formula  space group  case  functional  remark  result
CaB2S4  #87  -  MN15-L  -  me* 0.56 mₑ
MgSc3O  #63  -  TM  -  DOS within ~0.2 eV of EF 0.749 states/eV per atom
hexagonal TaB2  -  under +3.6% shear between [0001] and [11-20]  HSE12s  -  DOS within ~0.2 eV of EF 0.281 states/eV per atom; average Fermi velocity 10.09 10⁵ m/s
AlNiO3  #161  -  DFT-LDA  -  total magnetic moment per atom 0.2 μB per atom
Fe2Ir2Pd3  #160  same cell size and shape as Fe2Co2Pd3  PBEsol+DMFT  -  maximum dynamically screened moment of a d shell in the paramagnetic state 2.103 μ_B; largest instantaneous d-shell magnetic moment 2.547 μ_B
PtCo5Al6  Cmmm  -  PET-OMat-S (machine-learned potential)  -  bulk modulus K 170 GPa
BaMg2AsBi  #156  -  r2SCAN meta-GGA  -  cell volume per atom 30 Å3/atom
Na2Bi2O2SSe  P4mm  -  rev-vdW-DF2  -  formation energy per atom -1.0 eV per atom
Ca6IrO  #162  -  SevenNet-l3i5 (machine-learned potential)  -  frequency of the lowest Γ-point optical mode (negative values denote imaginary frequencies) 58.83 1/cm
LuSc2InN4  P2/m  -  DFT (PBEsol)  -  formation energy per atom -1.5 eV per atom
Y4SbTe3  #65  -  OFR2  -  DOS within ~0.2 eV of EF 0.493 states/eV per atom
AlB5N4P2  #187  -  rVV10  -  calculated lowest direct bandgap 1.085 eV
CdZnSeTe  #160  -  r2SCAN+rVV10  -  formation energy per atom -0.6 eV per atom
Co7Pd  #187  (10-10) in-plane biaxial strain of +0.5%  DFT (PBEsol)  -  total magnetic moment per atom 1.5 μB per atom
TeO2  #15  -  rMS-RPBEl  -  me* 0.46 mₑ
Pt10AlGaAs2  #139  -  HSEsol  -  elastic constant C33 325.6 GPa; elastic constant C44 93.51 GPa; Poisson's ratio (Hill) 0.345; longitudinal acoustic velocity (polycrystalline average) 4.560 km/s; S-wave velocity of the polycrystalline material 2.215 km/s; ΘD (elastic) 299.2 K
CuSnO3  #148  -  r2SCAN+rVV10  -  total magnetic moment per atom 0.2 μB per atom
TaNb3Co2Si4  #5  -  PET-OMat-S (machine-learned potential)  -  bulk modulus K 205 GPa
TmInTe2  R-3m  -  MACE-MPA-0 (machine-learned potential)  -  frequency of the lowest Γ-point optical mode (negative values denote imaginary frequencies) 41.44 1/cm
Co2N  #60  -  r2SCAN meta-GGA  -  DOS within ~0.4 eV of EF 0.939 states/eV per atom; isotropic shear modulus μ (Hill approximation) 88.19 GPa; E_Hill 240.2 GPa; Poisson's ratio (Hill) 0.362; longitudinal acoustic velocity (polycrystalline average) 7.027 km/s; S-wave velocity of the polycrystalline material 3.270 km/s
HfZr2PtAu2Al3  Amm2  -  DFT-LDA  -  DOS within ~0.2 eV of EF 0.383 states/eV per atom
SrRuO3  #74  (010) in-plane biaxial strain of -2%  PET-OMat-S (machine-learned potential)  -  energy relative to the unstrained structure 11.41 meV per atom; direction-averaged in-plane stress σip (positive for tension) -7.191 GPa
AlMo  #166  -  EAM (force field)  doubtful: it relaxed to a cell whose proportions differ from the given one's by over 8%  energy per atom referenced to the C2/m structure -59.37 meV per atom
SrTaH7  P21/m  -  PET-MAD-S 1.6 (machine-learned potential)  without LO-TO splitting  top zone-centre optical mode 1796 1/cm